Task: estimate the r²SCAN+rVV10 result for Re₂Sb₄O₁₃ in P1̄.
Answer: electron effective mass 4.40 m_e

Task: estimate the r²SCAN+rVV10 result for the radium telluride Ra₂Te₃ in P1̄.
Answer: electron effective mass 0.28 m_e

Q: What does r²SCAN+U+rVV10 give for the thallium cadmium iron chloride Tl₂CdFeCl₆ in P4mm?
A: The electron effective mass is 0.36 m_e.

Q: What does r²SCAN give for the zinc beryllium selenide ZnBe₂Se₃ in Cc?
A: The electron effective mass is 0.38 m_e.

Task: estimate the r²SCAN+rVV10 result for ThP₂O₆F₂ in P3̄m1.
Answer: electron effective mass 7.60 m_e

Task: estimate the r²SCAN+U result for the lithium cobalt fluoride LiCoF₆ in P1̄.
Answer: electron effective mass 19.00 m_e

Q: What does r²SCAN give for LiGd2AsS2 in Immm?
A: The electron effective mass is 0.39 m_e.

Q: What does r²SCAN give for CsInSn2F8 in P-1?
A: The electron effective mass is 0.81 m_e.

Task: estimate the r²SCAN+rVV10 result for the francium magnesium telluride Fr₂Mg₂Te₃ in C2/m.
Answer: electron effective mass 0.24 m_e

Task: estimate the r²SCAN+rVV10 result for the calcium zinc antimonide Ca₂ZnSb₂ in Cmc2₁.
Answer: electron effective mass 0.30 m_e

Q: What does r²SCAN+rVV10 give for the lithium thallium strontium bromide LiTlSrBr₄ in P2₁/m?
A: The electron effective mass is 0.87 m_e.

Task: estimate the r²SCAN result for Rb3AuPb4 in Pmmn.
Answer: electron effective mass 0.46 m_e

Task: estimate the r²SCAN result for the lithium osmium oxide Li₈OsO₆ in P1̄.
Answer: electron effective mass 18.00 m_e

Q: What does r²SCAN give for CaVSbO6 in P-31c?
A: The electron effective mass is 1.40 m_e.

Task: estimate the r²SCAN+rVV10 result for the francium potassium copper phosphide FrK₂Cu₃P₂ in R3̄m.
Answer: electron effective mass 0.39 m_e

Q: What does r²SCAN+U give for CrNb₃P₆O₂₄ in R3?
A: The electron effective mass is 7.20 m_e.